{"formula": "La2IrCuAs2O2", "sg": "P-4m2", "xc": "HSE06 hybrid DFT", "calculated band gap with spin-orbit coupling [eV]": 0.00}
{"formula": "Tl2AgCuCl6", "sg": "I4/mmm", "xc": "r²SCAN+rVV10", "calculated band gap with spin-orbit coupling [eV]": 0.00}
{"formula": "Na4GaIr3S8", "sg": "R-3m", "xc": "HSE06 hybrid DFT", "calculated band gap with spin-orbit coupling [eV]": 2.31}
{"formula": "Pd2InS3", "sg": "P-3m1", "xc": "HSE06 hybrid DFT", "calculated band gap with spin-orbit coupling [eV]": 0.00}
{"formula": "La2Au3Al4Si", "sg": "P-4m2", "xc": "r2SCAN meta-GGA", "calculated band gap with spin-orbit coupling [eV]": 0.00}
{"formula": "VPd5Au2", "sg": "I4/mmm", "xc": "r2SCAN meta-GGA", "calculated band gap with spin-orbit coupling [eV]": 0.00}
{"formula": "FeRh2Ir", "sg": "Cm", "xc": "r2SCAN meta-GGA", "calculated band gap with spin-orbit coupling [eV]": 0.00}
{"formula": "Pa2NiSi3", "sg": "Pmm2", "xc": "r2SCAN meta-GGA", "calculated band gap with spin-orbit coupling [eV]": 0.00}
{"formula": "La6Sb2As3Se", "sg": "C2/m", "xc": "r²SCAN+rVV10", "calculated band gap with spin-orbit coupling [eV]": 0.00}
{"formula": "HfZr3", "sg": "Pmmn", "xc": "r2SCAN meta-GGA", "calculated band gap with spin-orbit coupling [eV]": 0.00}
{"formula": "Mg3Sn7", "sg": "C2/m", "xc": "r2SCAN meta-GGA", "calculated band gap with spin-orbit coupling [eV]": 0.00}
{"formula": "Pd3Te2", "sg": "R32", "xc": "HSE06 hybrid DFT", "calculated band gap with spin-orbit coupling [eV]": 0.00}
{"formula": "CaMg14Sb", "sg": "Amm2", "xc": "r2SCAN meta-GGA", "calculated band gap with spin-orbit coupling [eV]": 0.00}
{"formula": "AuGeSe3", "sg": "C2/m", "xc": "HSE06 hybrid DFT", "calculated band gap with spin-orbit coupling [eV]": 0.00}
{"formula": "LiPuAs2", "sg": "Pm", "xc": "r2SCAN meta-GGA", "calculated band gap with spin-orbit coupling [eV]": 0.00}
{"formula": "V4W5Mo", "sg": "P4/mmm", "xc": "r2SCAN meta-GGA", "calculated band gap with spin-orbit coupling [eV]": 0.00}